| Formula | Symmetry | Functional | Transverse speed of sound in a polycrystal [km/s] | Elastic Debye temperature [K] |
|---|---|---|---|---|
| ordered ZnSi₀.₇₅Ge₀.₂₅N₂ | P1, no. 1 | GGA-PBE | 4.172 | 614.7 |
| SnGeSi4O12 | C2 | MACE-MPA-0+D3(BJ) (machine-learned potential) | 3.141 | 431.9 |
| PtRbCsI₆ | F-43m, no. 216 | SevenNet-0+D3(BJ) (machine-learned potential) | 0.852 | 84.05 |
| InGa₃PBiSb₂ | Cm, no. 8 | PET-OMAD-S (machine-learned potential) | 1.964 | 214.3 |
| ordered Mg₀.₅Zn₀.₅S₀.₂₅Se₀.₂₅Te₀.₅ | Pm, no. 6 | PET-OMat-S (machine-learned potential) | 2.122 | 234.4 |
| Ta3WMo2 | Amm2 | EAM (force field) | 2.503 | 326.4 |
| In2AlGaO6 | R3 | MACE-MPA-0 (machine-learned potential) | 3.560 | 530.0 |
| Cd6S3Te2Se | P31m | PET-OMat-S+D3(BJ) (machine-learned potential) | 1.493 | 164.0 |